Calculated properties

TASK gives Cd substituting for Al (next to 4 As) in Al3BP2As2 [Pmm2] (1 in 12) a computed maximum gap around the Fermi energy of 1.093 eV and a computed gap between the highest occupied and lowest unoccupied levels of 0.000 eV.
HSE06+D3(BJ) gives the Sᵢ⁰ defect in Sn₃TiS₄Se₄ [No. 6] (24-atom host supercell) a computed maximum gap around the Fermi energy of 0.540 eV and a computed gap between the highest occupied and lowest unoccupied levels of 0.540 eV.
HISS+SOC predicts that a two-dimensional crystal of WSTe has a computed maximum gap around the Fermi energy of 1.516 eV and a computed gap between the highest occupied and lowest unoccupied levels of 1.516 eV.
HSE predicts that the V_F⁰ defect in copper(III) fluoride [No. 182] (24-atom host supercell) (remark: doubtful) has a computed maximum gap around the Fermi energy of 1.277 eV, a computed gap between the highest occupied and lowest unoccupied levels of 1.277 eV and a maximum local spin moment of 1.203 μB.
HSE predicts that Ca₃BSbO₃ [No. 194] has a computed maximum gap around the Fermi energy of 2.888 eV and a computed gap between the highest occupied and lowest unoccupied levels of 2.888 eV.
TASK gives HgCdSSe [No. 156] a computed maximum gap around the Fermi energy of 0.527 eV and a computed gap between the highest occupied and lowest unoccupied levels of 0.527 eV.
HSE gives a two-dimensional crystal of In₄S₂Se₃Te a computed maximum gap around the Fermi energy of 0.892 eV and a computed gap between the highest occupied and lowest unoccupied levels of 0.892 eV.
SOGGA gives the Zn_Ag defect in AgRb₅O₂Te [No. 123] (1 in every 4 substituted) a computed maximum gap around the Fermi energy of 0.843 eV and a computed gap between the highest occupied and lowest unoccupied levels of 0.000 eV.
GGA-PBEsol predicts that the V_La⁰ defect (site 1 of 4) in H-type lanthanum disilicate (44-atom host supercell) has a computed maximum gap around the Fermi energy of 4.466 eV and a computed gap between the highest occupied and lowest unoccupied levels of 0.000 eV.
HSE gives Si substituting for Se (site 1 of 2) in Sc2Se3 [Fddd] (1 in 24) a computed maximum gap around the Fermi energy of 0.881 eV, a computed gap between the highest occupied and lowest unoccupied levels of 0.881 eV, a net spin magnetisation per cell of 2 μB and a maximum local spin moment of 0.410 μB. In the lab, undoped Sc2Se3 (Fddd) shows a band gap of 2.13 eV.
HSE predicts that the Oᵢ⁰ defect in RbCs₃Br₄ [No. 139] (32-atom host supercell) has a computed maximum gap around the Fermi energy of 4.476 eV and a computed gap between the highest occupied and lowest unoccupied levels of 4.476 eV.
r²SCAN predicts that the Cl_Br defect in a sheet of ZrS₂Br₂ (25% Cl-doped) has a computed maximum gap around the Fermi energy of 1.877 eV and a computed gap between the highest occupied and lowest unoccupied levels of 1.877 eV.
HISS predicts that the Oᵢ⁰ defect in CaBa₃Te₄ [No. 65] (32-atom host supercell) has a computed maximum gap around the Fermi energy of 2.558 eV and a computed gap between the highest occupied and lowest unoccupied levels of 2.558 eV.
SOGGA11-X predicts that Pb₇SeTe₆ [No. 139] has a computed maximum gap around the Fermi energy of 2.416 eV and a computed gap between the highest occupied and lowest unoccupied levels of 2.416 eV.
PBE0-1/3 gives the Mo_Cu defect in delafossite CuYO₂ [No. 166] (1 in every 13 substituted) a computed maximum gap around the Fermi energy of 3.382 eV, a computed gap between the highest occupied and lowest unoccupied levels of 3.382 eV, a net spin magnetisation per cell of 5 μB and a maximum local spin moment of 3.561 μB. When undoped CuYO2 (phase not stated) is measured, the optical gap is 3.5 eV.
HSE gives the Al_P⁰ defect (site 3 of 8) in Al₇GaP₈ [No. 156] (48-atom host supercell) (remark: doubtful: the moment doesn't fit the electron count, so bands are partly filled on this k-mesh) a computed maximum gap around the Fermi energy of 0.765 eV, a computed gap between the highest occupied and lowest unoccupied levels of 0.000 eV, a net spin magnetisation per cell of 1 μB and a maximum local spin moment of 0.099 μB.
DD-r²SCANH gives the In_Mg defect (site 2 of 2) in Zn₃CdMg₂Te₆ [No. 1] (1 in every 4 substituted) a computed maximum gap around the Fermi energy of 1.433 eV and a computed gap between the highest occupied and lowest unoccupied levels of 0.000 eV.
HSEsol gives the Ru_Si defect in orthorhombic silicon disulfide (1 in every 16 substituted) a computed maximum gap around the Fermi energy of 1.817 eV, a computed gap between the highest occupied and lowest unoccupied levels of 1.817 eV, a net spin magnetisation per cell of 2 μB and a maximum local spin moment of 1.234 μB.
r²SCAN+D3(BJ) predicts that AgNa₂SbBr₆ [No. 146] has a computed maximum gap around the Fermi energy of 2.212 eV and a computed gap between the highest occupied and lowest unoccupied levels of 2.212 eV.
HISS+SOC gives Si substituting for O in ZrGeO4 [I41/a] (12.5% Si) a computed maximum gap around the Fermi energy of 3.631 eV and a computed gap between the highest occupied and lowest unoccupied levels of 3.631 eV.
vdW-DF-cx gives the V_Pb⁰ defect (site 3 of 4) in Sn₃Pb₄S₇ [No. 44] (28-atom host supercell) a computed maximum gap around the Fermi energy of 0.320 eV and a computed gap between the highest occupied and lowest unoccupied levels of 0.320 eV.
LDA+U gives Zn substituting for Mn in YMn3Al4O12 [Im-3] (1 in 6) (remark: not the ground state; doubtful) a computed maximum gap around the Fermi energy of 2.230 eV and a computed gap between the highest occupied and lowest unoccupied levels of 0.069 eV.
PBE0 predicts that M'-type gadolinium tantalate has a computed maximum gap around the Fermi energy of 6.488 eV, a computed gap between the highest occupied and lowest unoccupied levels of 6.488 eV and a maximum local spin moment of 6.940 μB.
r²SCAN+rVV10 predicts that Ba4Ti3O10 [Fmm2] has a computed maximum gap around the Fermi energy of 2.725 eV and a computed gap between the highest occupied and lowest unoccupied levels of 2.725 eV.